V_O in a-Ga-Sn-O (Ga:Sn = 1:1) (averaged over sites, Fermi level at E<sub>C</sub>, chemical potential from ½O<sub>2</sub>) was studied in HSE06 (relaxed in HSE06) (remark: a learned potential made the glass; not checked against measurements; some of its traps are shallow in r2SCAN, and may ionise in a larger cell; at some sites another trap is over 1 eV lower), where its formation energy (charge 0) equals 3.17 eV.
oxygen interstitial close to the amorphous HfO<sub>2</sub>/amorphous In<sub>3</sub>GaZn<sub>2</sub>O<sub>8</sub> interface (5.8 Å into the amorphous In3GaZn2O8 from interface 2, bonded to 1 O at charge +2, bonded to 1 Ga + 2 In + 1 Zn at charge -2, Fermi level at the VBM of amorphous In3GaZn2O8, against O2 molecules) was studied in HISS (remark: one site in one model; the defect moves or rebonds away from this site; its depth differs with its charge; not checked against measurements), where its formation energy (charge -1) equals 3.58 eV.